With PBE0-D3(BJ), we obtain for the gas-phase reaction Ta(NMe2)5 → TaH(NMe2)4 + MeN=CH2 a magnitude of the imaginary frequency at the transition state of 166 cm^-1, a C-H distance of the breaking bond at the TS of 2.053 Å, a Ta-N distance of the breaking bond at the TS of 2.516 Å and a d(Ta-H) of the forming bond in the transition state of 1.838 Å.
With CCSD(T)//ωB97X-D3(BJ), we obtain for the gas-phase dissociative ionization e⁻ + Al(vinyl)Cl → Al(vinyl) + Cl⁺ + 2 e⁻ (remark: not checked against measurements) a thermochemical threshold Eth(0 K) of 16.42 eV.
With RPBE-D3(0) on r2SCAN+rVV10 geometries, we obtain for one HCl molecule on free-standing nanoporous graphene (one C6 ring removed, 6 pore-edge C atoms replaced by O) (remark: r2SCAN+rVV10 missed its lab check on the few such cases measured) a ΔE_ads in the physisorption well (negative when bound) of -0.252 eV.
Calculations on the reaction HexSH → C6H13S* + H* (by S-H scission; HexSH = hexanethiol) on bare (110) face of molybdenum (1.12 nm² cell) with r2SCAN+rVV10 (remark: not checked against measurements) yield a reaction energy to the adsorbed products, relative to the separated reactants of -4.04 eV.
With r2SCAN ΔSCF, we obtain for an O atom (neighbours Zn at 1.88 Å (which has 4 O), Zn at 2.02 Å (4 O), Zn at 2.02 Å (4 O), In at 2.30 Å (4 O); 2.54 Å from the defect) at an O vacancy holding two H (charge 0; as two H on metals; the missing O was bonded to 2 In, 1 Ga and 1 Zn; nearest metals In at 2.1 Å, Zn at 2.2 Å, Ga at 2.3 Å, In at 2.6 Å and Zn at 3.0 Å) in a-InGaZnO4 (remark: not checked against measurements; a learned potential made the glass) a XPS chemical shift ΔEb of the O 1s level relative to its mean in the defect-free film of -0.74 eV.
With RPBE//rev-vdW-DF2, we obtain for the ring-opening step cyclo[CHCHCHCHCHCHCHCH]* → CHCHCHCHCHCHCHCH* on the Cu(111) surface (remark: only an estimate, as no saddle converged; the reactant is unbound in this method, so this means little) an Ea from the adsorbed reactant of 2.09 eV.
With PBE0-D3(BJ)//ωB97X-D3(BJ), we obtain for the gas-phase abstraction Rh(cod)Cp + H → Rh(cyclo[CH2CH2CHCHCH2CHCHCH])Cp + H2 (cod: 1,5-cyclooctadiene) (remark: the same calculation in ωB97M-V missed its lab check on transition metals' reaction enthalpies) a ΔH of reaction at 298 K of -57.6 kJ mol⁻¹.
With r2SCAN+rVV10, we obtain for Y-doped zinc-blende Al0.83Sc0.17N (12.5% of cations replaced) (stress-free, one quasi-random Al34Sc8Y6N48 cell) an effective coordination number of Al of 4.0, an average bond length of Al of 1.915 Å, an effective coordination number of Sc of 4.0, an average bond length of Sc of 2.073 Å, an effective coordination number of Y of 4.0 and an average bond length of Y of 2.203 Å.